tetragonal Gd$_2$Cu$_2$O$_2$SeS [#99] / r2SCAN / net magnetization 0.00 μ_B/atom